First-principles data

Task: estimate the r2SCAN+rVV10 result for a free-standing (11-20)-cut membrane of corundum-structured Al2O3 (R-3c) comprising 6 cationic layers (indexed on a 4.8 × 4.8 × 13.0 Å cell, with 1 × (O replaced by 2 Cl) on each face per 36 Å² cell) (remark: not checked against measurements).
Answer: longitudinal surface stress along the 5.12 Å edge of the surface cell (negative if compressive) -1.34 N/m, surface stress ⊥ 5.12 Å cell edge (+ tensile, − compressive) 0.61 N/m and absolute in-plane shear surface stress parallel to the 5.12 Å cell edge 1.86 N/m